Calculations on the F⁻ + RuO3⁺ ion-pair channel of gas-phase RuO3F under electron impact with ωB97M-V//ωB97X-D3(BJ) (remark: not checked against measurements; the double hybrid and the other functionals disagree) yield a thermodynamic energy threshold E_thr at 0 K of 10.63 eV.

With r2SCAN-D4//ωB97X-D3(BJ), we obtain for the gas-phase ion-pair formation e⁻ + MoCl(NCMe)2 → Mo(NCMe)2⁺ + Cl⁻ + e⁻ (NCMe: acetonitrile) (remark: not checked against measurements) a thermodynamic energy threshold E_thr at 0 K of 4.85 eV.